DFT results

Within r2SCAN+rVV10 with HSE06 band edges, Pbam Pb3O4(110) covered by Im-3m W(110) (remark: this method failed a lab check: a barrier's change between two metals on one substrate) is found to have a Schottky barrier to the conduction band of 0.252 eV and a Schottky barrier to the valence band of 1.49 eV.
P6_3/mmc TlInS2(0001) covered by Fm-3m Pt(111) was studied in r2SCAN+rVV10 with HSE06 band edges (remark: this method failed a lab check: a barrier's change between two metals on one substrate), where its Schottky barrier to the conduction band equals 0.216 eV and its Schottky barrier to the valence band equals 0.567 eV.
Pna2_1 ZnSiN2(100) deposited on Pm-3m Ca3BiN(100) was studied in r2SCAN+rVV10, where its work per unit area to separate the interface into two free surfaces equals 1.72 J m-2, its minimum atom–atom distance between film and substrate equals 1.70 Å and its interfacial dipole energy equals 0.941 eV.
Cmc2_1 Gd3GaO6(110) grown on Cmc2_1 Si2N2O(110) was studied in r2SCAN+rVV10 with HSE06 band edges (remark: 4f levels left out), where its valence band offset of Gd3GaO6 with respect to Si2N2O equals -0.512 eV and its conduction band offset of Gd3GaO6 with respect to Si2N2O equals -1.84 eV.
Within r2SCAN+rVV10, P2_1/c SrNb2O6(011) deposited on Pnma Cd2GeAs4(100) is found to have a work per unit area to separate the interface into two free surfaces of 0.584 J m-2, a minimum atom–atom distance between film and substrate of 1.90 Å and an interfacial dipole energy of -2.63 eV.
Within r2SCAN+rVV10, P4/mcc TaTe4(100) on Im-3m W(100), fit 2 is found to have a work per unit area to separate the interface into two free surfaces of 2.93 J m-2, a minimum atom–atom distance between film and substrate of 2.66 Å and a CPD of 0.446 eV.
Within r2SCAN+rVV10, R-3m NaInSe2(10-14) deposited on Fd-3m Ge(110), fit 2 is found to have a work per unit area to separate the interface into two free surfaces of 0.709 J m-2, a minimum atom–atom distance between film and substrate of 2.52 Å and an interfacial dipole energy of -0.955 eV.
Fm-3m Ag(100) deposited on I-42d AgInSe2(110) was studied in r2SCAN+rVV10, where its minimum atom–atom distance between film and substrate equals 2.72 Å and its interfacial dipole energy equals -0.565 eV.